Calculated properties

Q: What does r2SCAN ΔSCF on r2SCAN+rVV10 geometries give for a surface Mo atom (bonded to 10 Mo, and to 2 O of the adsorbate; 0.1 Å above the adsorbate-free surface's top heavy atom) beside intact adsorbed hexafluoroacetylacetone (enol) on bare (110)-oriented molybdenum surface (surface coverage 0.89 nm⁻²) (remark: its lab check passed, but had no case like this)?
A: The Mo 3d5/2 binding energy (referenced to the Fermi level, calibrated to one measured line) is 228.01 eV, the XPS chemical shift of Mo 3d5/2 from the substrate component is 0.11 eV, the initial-state contribution to the Mo 3d5/2 core-level shift relative to the substrate peak is 0.27 eV and the relaxation contribution to the Mo 3d5/2 chemical shift with respect to the substrate peak is -0.16 eV.

Q: What does HSE06 ΔSCF on r2SCAN+rVV10 geometries give for a Mo atom (in Cl2MoO; bonded to O and 2 Cl, and to 2 O of the surface) of the adsorbed product of the step O-H* + O-MoOCl3* → (O)2MoOCl2* + HCl (earlier: MoOCl4 binds at O-H and loses Cl as HCl) on a-SiO2 (4.1 OH/nm²) (surface coverage 0.69 nm⁻²) (remark: its lab check passed, but had no case like this; one small patch, and a learned potential made the glass; the surface is metastable, as it has a lower form; its calibration, in a metal, may not carry over; the product may have lower forms; less sure, as electrons probably drifted into a level that the hole pulls down; functionals disagree widely; less sure for a transition metal in a compound)?
A: The binding energy Eb of the molybdenum 3d5/2 level with respect to the vacuum level of the surface without adsorbates (calibrated to one measured line) is 240.26 eV.